First-principles data

Crystal	System	Method	Remark	Ga 2p binding energy shift due to initial-state effects, relative to the line averaged over the GaN interior before the defect is introduced [eV]	Contribution of final-state effects to the gallium 2p XPS peak shift from the mean position inside the GaN without the defect [eV]
Al0.25Ga0.75N coherently grown on (0001)-oriented GaN	Ga atom (bonded to 3 N at 1.96 to 2.00 Å; 1.9 Å from the defect's centre; 0.9 Å into the Al0.25Ga0.75N from the interface at the N face (000-1) of GaN) at an N vacancy (charge 0; spin moment 1 μB; 1.6 Å into the Al0.25Ga0.75N from the interface at the N face (000-1) of GaN) in a stack	PBEsol ΔSCF on HSE06 geometries	atoms' shifts narrowly missed their lab check; one small model of the interface; the alloy is an ordered stand-in; includes this model's interface dipole	0.30	-0.56